baddeleyite-type HfO2, complex formed by a substitutional Lu impurity at the Hf site and a substitutional Nb impurity at the Hf site, q = 0 by r2SCAN meta-GGA -> Bader charge of O (one atom 0.6 Å from the defect's centre) -1.21 e, Bader charge of O (mean over 2 atoms 2.4 Å from the defect's centre) -1.31 e, Bader charge of O (one atom 2.5 Å from the defect's centre) -1.31 e, Bader charge of O (one atom 2.8 Å from the defect's centre) -1.23 e, Bader charge of O (mean over 2 atoms 2.9 Å from the defect's centre) -1.35 e, Bader charge of O (one atom 3.0 Å from the defect's centre) -1.26 e